Computed values

The (100) surface of CaSnO2S [P4mm] (ending in CaO over SnOS and, on the other side, ending in SnOS over CaO) was studied in r²SCAN, where its mean surface energy equals 1.02 J/m², its filled surface states above valence top equals 0.70 eV, its empty surface states below conduction bottom equals 0.21 eV and its mean tensile surface stress averaged over directions equals 0.3 N/m.
Within r²SCAN, the (0001) surface of hexagonal BaAl2O4 [P63] (ending in 4 Al over 3 O and, on the other side, ending in Ba3O3 over BaO) is found to have a mean surface energy of 1.20 J/m², a filled surface states above valence top of 0.69 eV and a mean tensile surface stress averaged over directions of -0.1 N/m.
a (110)-oriented CaAu5Zn surface [I-4m2, #119] (CaAu2 termination above Au and, on the other side, Au termination above AuZn) was studied in r²SCAN, where its mean surface energy equals 0.79 J/m² and its mean tensile surface stress averaged over directions equals 1.9 N/m.
The (11-20) surface of NdCo12B6 [R-3m] (ending in 3 Co over 2 Co and, on the other side, ending in NdCo2B2 over 3 Co) was studied in r²SCAN, where its mean surface energy equals 2.60 J/m² and its mean tensile surface stress averaged over directions equals 1.2 N/m.
The (001) surface of Sr2Fe2OSe2F2 [I4/mmm] (ending in half a plane of Se over Sr and, on the other side, ending in half a plane of Se over Fe2O) was studied in r²SCAN, where its mean surface energy equals 0.92 J/m², its filled surface states above valence top equals 0.16 eV and its mean tensile surface stress averaged over directions equals 0.2 N/m.
Within r²SCAN, a (001)-oriented Sc3Cu4Ge4 surface [Immm, #71] (half a plane of Sc termination above 2 Cu and, on the other side, half a plane of Sc termination above ScGe2) is found to have a mean surface energy of 1.58 J/m² and a mean tensile surface stress averaged over directions of 0.8 N/m.
a (01-12)-oriented MnFe3Si4 surface [R3, #146] (half a plane of Si termination above Si and FeSi and, on the other side, half a plane of Si termination above FeSi) was studied in r²SCAN, where its mean surface energy equals 1.99 J/m² and its mean tensile surface stress averaged over directions equals 1.1 N/m.
Within r²SCAN, a (10-10)-oriented C40 vanadium disilicide surface (V termination above 2 Si and, on the other side, 2 Si termination above Si) is found to have a mean surface energy of 2.36 J/m² and a mean tensile surface stress averaged over directions of 1.4 N/m.
Within r2SCAN+rVV10, the (201) surface of stibnite Sb2S3 [Pnma] (ending in 2 Sb over 2 S, 2 S, S (out of SbS), Sb (out of SbS), Sb, half a plane of S and 2 S and, on the other side, ending in half a plane of S over S (out of SbS), Sb (out of SbS), Sb and S) is found to have a mean surface energy of 0.29 J/m² and a mean tensile surface stress averaged over directions of 0.1 N/m.
Within r²SCAN, a (010)-oriented Gd3NbO7 surface [P-1, #2] (half a plane of O termination above 2 O, 2 Gd, 2 Gd, 2 O, 2 O and 2 O and, on the other side, half a plane of O termination above 2 O, O, Gd2Nb2, O, 2 O, 2 O and 2 O) is found to have a mean surface energy of 1.06 J/m², a filled surface states above valence top of 0.20 eV and a mean tensile surface stress averaged over directions of 1.2 N/m.
Within r²SCAN, a (101)-oriented SmRhSi3 surface [I4mm, #107] (Sm termination above Si and, on the other side, Si termination above Si and Rh) is found to have a mean surface energy of 1.42 J/m² and a mean tensile surface stress averaged over directions of 1.4 N/m.
Within r²SCAN, a (110)-oriented C15 UMn2 surface (UMn termination above Mn and, on the other side, Mn termination above UMn) is found to have a mean surface energy of 1.72 J/m² and a mean tensile surface stress averaged over directions of 0.6 N/m.
Within r²SCAN, a (001)-oriented YTa2N4 surface [Cmcm, #63] (N termination above Ta and, on the other side, YN termination above N) is found to have a mean surface energy of 1.87 J/m² and a mean tensile surface stress averaged over directions of -2.1 N/m.
Within r²SCAN, a (101)-oriented Ba5InGa2 surface [I4/mcm, #140] (In termination above Ba and, on the other side, Ba termination above Ga) is found to have a mean surface energy of 0.50 J/m² and a mean tensile surface stress averaged over directions of 0.0 N/m.
The (101) surface of V2O(PO4) [I41/amd, #141] (half a plane of V termination above O) was studied in r²SCAN, where its mean surface energy equals 1.77 J/m² and its mean tensile surface stress averaged over directions equals -0.5 N/m.
The (102) surface of YScCu2As4 [P4mm] (ending in Cu over YAs and, on the other side, ending in As over ScCu) was studied in r²SCAN, where its mean surface energy equals 0.90 J/m² and its mean tensile surface stress averaged over directions equals 0.7 N/m.
a (111)-oriented La3SbSe6 surface [Cmc21, #36] (La termination above Se and, on the other side, Sb termination above 2 Se) was studied in r2SCAN+rVV10, where its mean surface energy equals 0.48 J/m² and its mean tensile surface stress averaged over directions equals 0.4 N/m.
a (10-11)-oriented molybdenum monophosphide surface [P-6m2, #187] (P termination above Mo and, on the other side, Mo termination above P) was studied in r²SCAN, where its mean surface energy equals 2.11 J/m² and its mean tensile surface stress averaged over directions equals 3.4 N/m.
a (111)-oriented La2Pt3Ge surface [Pmm2, #25] (PtGe termination above 2 La and, on the other side, Pt termination above Pt and 2 La) was studied in r²SCAN, where its mean surface energy equals 0.95 J/m² and its mean tensile surface stress averaged over directions equals 0.9 N/m.
Within r²SCAN, the (110) surface of Na2LiBe2F7 [P-421m] (ending in Na over 2 F and, on the other side, ending in BeF over 2 F) is found to have a mean surface energy of 0.49 J/m², a filled surface states above valence top of 0.46 eV, an empty surface states below conduction bottom of 0.12 eV and a mean tensile surface stress averaged over directions of -0.2 N/m.
The (001) surface of Y5Pt2Sb [I4/mcm] (ending in Sb over 2 Y and, on the other side, ending in 2 Y over YPt2) was studied in r²SCAN, where its mean surface energy equals 0.86 J/m² and its mean tensile surface stress averaged over directions equals -0.1 N/m.
Within r²SCAN, a (010)-oriented Cu3POSe3 surface [Cm, #8] (CuPOSe termination above Cu and, on the other side, Cu termination above Se) is found to have a mean surface energy of 0.36 J/m² and a mean tensile surface stress averaged over directions of 0.3 N/m.
a (100)-oriented Cu7Ge surface [Fm-3m, #225] (Cu3Ge termination above 4 Cu and, on the other side, 4 Cu termination above Cu3Ge) was studied in r²SCAN, where its mean surface energy equals 1.51 J/m² and its mean tensile surface stress averaged over directions equals 1.6 N/m.
a (10-10)-oriented ZrRuAs surface [P-62m, #189] (half a plane of Ru termination above As and, on the other side, half a plane of Ru termination above ZrRuAs) was studied in r²SCAN, where its mean surface energy equals 1.90 J/m² and its mean tensile surface stress averaged over directions equals 3.3 N/m.